DFT results

* Pb3 S2 Se1(11-20) (P-3m1, No. 164), d_slab = 4.2 Å: LAK ionization potential 4.94 eV
* Pb1 Ti3, film, in (0001) orientation,, thickness ≈ 10 Å, Al substituted for the outermost Pb: WC density of states within about 0.2 eV of the Fermi level 1.343 states/eV per atom, spin polarisation near the Fermi level 14.69 %, largest spin moment on one atom 0.467 μB
* InNbSi2 (R3m), (11-20) surface, 6.9 Å film: PBEsol work function 4.56 eV
* Cu3 Zn2(001) (Immm, No. 71), d_slab = 20.0 Å: PBEsol density of states within about 0.2 eV of the Fermi level 0.286 states/eV per atom
* Mo1 S3 Te1 W1 (P3m1, No. 156), neutral antisite Mo on the W sublattice (MoW), 24 atoms per supercell, pure elements as reference: LDA (remark: doubtful: it includes the strain energy of another functional's geometry) defect formation energy -0.23 eV
* WMoO6 (P4cc): PBEsol (remark: doubtful) hole mass (harmonic mean over directions) 1.806 m_e
* Nb1 Ru2 Ta1(110) (P4/mmm, No. 123), d_slab = 8.7 Å: optB86b-vdW (remark: doubtful: it includes the strain energy of another functional's geometry) surface energy 2.72 J/m²
* L12 Au3Ag (Pm-3m), (111) surface, 9.4 Å film: optB86b-vdW (remark: doubtful) density of states within about 0.2 eV of the Fermi level 0.263 states/eV per atom
* Ge2 Hf3(100) (P4/mbm, No. 127), d_slab = 10.8 Å: PBE work function 3.86 eV
* Co1 Ir1 W1 (Imma, No. 74): r2SCAN (remark: doubtful) energy of formation 0.09 eV per atom
* rutile MoO2(001), d_slab = 6.3 Å: PBEsol surface energy 1.05 J/m²
* Ge1 Mo1 Si1(110) (I4mm, No. 107), d_slab = 4.6 Å: PBE surface energy 1.82 J/m²